Simulation summary

clean Si(001)-(2×1), reaction Ge2H6(g) → Ge2H5* + H* (dissociative adsorption) at the two atoms of one dimer (bare Si and bare Si), cell cross-section 2.36 nm² parallel to the surface
functional: transition-state theory on r2SCAN+rVV10
remark: this method missed its lab check on barriers
log10 of the rate constant of crossing the barrier in s⁻¹ (from the adsorbed state, 800 °C): 10.8
log10 of the rate constant of crossing the barrier in s⁻¹ (from the adsorbed state, 1000 °C): 11.0

H-terminated Si(001)-(2×1), reaction SnCl2(g) + H* → SnHCl2* (insertion in a surface bond) at a surface Ge atom next to Si, calculated in a cell of 2.36 square nanometers
functional: transition-state theory on rev-vdW-DF2//r2SCAN+rVV10
remark: not checked against measurements
log10 of the rate constant of crossing the barrier in s⁻¹ (from the adsorbed state, 800 °C): 6.2
log10 of the rate constant of crossing the barrier in s⁻¹ (from the adsorbed state, 1000 °C): 7.3